We ran PBEsol on TiTaNi2Si2 (Amm2) and found that its calculated energy band gap is 0.00 eV. We ran PBEsol on BeTe (F-43m) (-1.2% biaxial strain in the (110) plane) and found that its E_strained − E_unstrained is 3.029 meV/atom and its mean in-plane stress σ∥ (positive = tensile) is -1.694 GPa. When BeCd3Se2Te2 (Pmm2) (on the lattice of BeHg3Se2Te2) is calculated with HSE12s, the calculated minimum direct band gap is 1.529 eV. We ran r2SCAN on scheelite-type YVO4 (I41/a) (+2% uniaxial strain along [001]) and found that its average strain perpendicular to the loading direction is -0.517 %. When MgCu4Sn (F-43m) (+2% biaxial strain in the (001) plane, other dimensions held) is calculated with r2SCAN, the calculated energy band gap is 0.00 eV. We ran PET-OMat-S (machine-learned potential) on Zr3RuCd2 (P4/mmm) and found that its lowest Γ-point phonon frequency excluding acoustic modes (imaginary reported as negative) is 55.78 cm^-1. We ran LDA on alpha-quartz SiO2 and found that its calculated energy band gap is 5.75 eV. Experiment gives SiO2 (P3221) a band gap of 9.0 eV (quartz, approximate). We ran PBEsol on Ba2CoIr3Cu2 (Pm) and found that its heat of formation is -0.04 eV per atom. We ran SG4 on Ru2GaAl (P4/mmm) and found that its Debye temperature from elastic wave velocities is 487.4 K. We ran r2SCAN on RuCuAl (I4mm) and found that its in-plane ρ0 × λ (⊥ c) is 6.443 10⁻¹⁶ Ω m² and its bulk resistivity × MFP, c direction is 13.34 10⁻¹⁶ Ω m². We ran HSE06 on Li4RaSb2 (R-3m) (-0.5% biaxial strain in the (0001) plane) and found that its average volume per atom is 25.2 Å³/atom. When CsLiZnTe2 (I-4m2) is calculated with r2SCAN, the a is 4.487 Å, the lattice parameter c is 15.72 Å, the calculated density is 4.830 g/cm³ and the average nearest-neighbor distance ⟨dNN⟩ is 2.979 Å. When CdGaSbTe (R3m) (+2.25% biaxial strain in the (0001) plane) is calculated with SevenNet-0 (machine-learned potential) (remark: without LO-TO splitting), the highest-frequency Γ mode without LO–TO splitting is 156 cm^-1. When BaCu2Ga (C2/m) is calculated with HSE06, the average volume per atom is 23.1 Å³/atom. We ran PBE0 on Ga8PAs7 (R3m) and found that its calculated minimum direct band gap is 2.077 eV. We ran PBEsol on Ti2NbCu3 (P-6m2) and found that its average volume per atom is 14.2 Å³/atom.